At the PBEsol ΔSCF on r2SCAN+rVV10 geometries level, a C atom (bonded to O and 2 C) of intact adsorbed hexafluoroacetylacetone (enol) on bare bixbyite In2O3(111) (coverage 0.56 per nm²) (remark: not checked against measurements) shows a C 1s core-electron binding energy (CEBE) shift relative to C attached to O and 2 C in hexafluoroacetylacetone vapor, with heavy neighbors 1.31, 1.36 and 1.52 Å away of -2.54 eV.

At the HSE06 ΔSCF on r2SCAN+rVV10 geometries level, a C atom (in CHO2Ru; bonded to H and 2 O) of the adsorbed product of the step O-Ru(C5H5)* + HCOOH → O-Ru(O2CH)* + CpH (earlier: RuCp2 binds at O-H and loses Cp as CpH) on low-cristobalite SiO2 (101) facet terminated by single silanols at 4.9/nm² (coverage 0.61 per nm²) (remark: not checked against measurements; the product may have lower forms; less sure, as electrons probably drifted into a level that the hole pulls down) shows a ΔBE(C 1s) vs. C bonded to H and 2 O in HCOOH(g) of -1.63 eV.

At the PBEsol ΔSCF on r2SCAN+rVV10 geometries level, a C atom (in C4H12HfN2; bonded to 3 H and N; C-N 1.44 Å) of the adsorbed product of the step Hf(NMe2)3* → Hf(NMe2)2* + NMe2* (earlier: Hf(NMe2)4 dissociates at its bond to NMe2) on clean TiN(100) surface (coverage 0.86 per nm²) (remark: not checked against measurements; the program warned about the relaxation's electronic state; the product may have lower forms; the hole is probably overscreened in this small cell) shows a core-level C 1s binding-energy shift (relative to C bonded to 3 H and N in gaseous Hf(NMe2)4, a mean over 8 such atoms, after adding the adsorbate-free surface's work function) of -1.74 eV.

According to HSE06 ΔSCF on r2SCAN+rVV10 geometries, a C atom (bonded to 3 H and Si; one of 3 alike) of intact adsorbed SiMe3(NMe2) on clean Si(100)-p(2×2) with buckled dimers (coverage 0.85 per nm²) (remark: not checked against measurements) has a ΔEB(C 1s) relative to C bound to one Si and 3 H in gaseous (CH3)3SiN(CH3)2 of -0.02 eV.